First-principles data

[GGA-PBEsol] trigonal CoAg₂Al₃ (P3m1), neutral cobalt on the silver site (next to 6 Ag, 3 Al and 3 Co), 24-atom cell, from the pure elements: defect formation energy = 0.17 eV
[MACE-MPA-0 (machine-learned potential)] monoclinic In₂GaAl₂P₅ (Cm), neutral indium vacancy (site 2 of 2), 30-atom cell, from the pure elements: defect formation energy = 2.70 eV
[MACE-MPA-0 (machine-learned potential)] trigonal ordered Ga₀.₇₅Al₀.₂₅As (P3m1), neutral arsenic vacancy (site 1 of 4), 32-atom cell, from the pure elements: defect formation energy = 3.29 eV
[PET-MAD-S 1.6 (machine-learned potential)] HfZr2TaS8, neutral Zr vacancy (site 1 of 2) in a sheet, 24-atom cell, from the pure elements: defect formation energy = 7.57 eV
[optB88-vdW] IrCuAl2 (Pmmm), neutral Ir vacancy, under -3% of biaxial strain in the (100) plane, 32-atom cell, from the pure elements (remark: doubtful: it includes the strain energy of another functional's geometry): defect formation energy = 1.00 eV
[PBE+D3] orthorhombic Sb₂SSeI₂ (Pmn2₁), neutral antimony on the iodine site (site 2 of 2), 24-atom cell, from the pure elements: defect formation energy = 2.29 eV
[GGA-PBE] Ga3AlP4 (Amm2), neutral P vacancy (next to 1 Al and 3 Ga), 32-atom cell, from the pure elements: defect formation energy = 3.50 eV
[PET-OMat-S (machine-learned potential)] Mg3Sb2 (C2/m), neutral Sb vacancy, under -2% of biaxial strain in the (10-10) plane, 30-atom cell, Mg-rich: defect formation energy = 1.11 eV
[GGA-PBE] Rb3Bi (P63/mmc), neutral Bi vacancy, 24-atom cell, Rb-rich: defect formation energy = 0.64 eV
[GGA-PBE] monoclinic Sn₂GeSi₃N₈ (Pm), neutral nitrogen vacancy (site 8 of 8), 28-atom cell, from the pure elements: defect formation energy = 4.64 eV
[GGA-PBEsol] tetragonal Ga₃P₂As (I4̄m2), neutral phosphorus vacancy, 30-atom cell, from the pure elements: defect formation energy = 3.52 eV
[PET-OMat-S (machine-learned potential)] In3As2Sb (P3m1), neutral Sb-on-In antisite (next to 4 As), 24-atom cell, from the pure elements: defect formation energy = 1.22 eV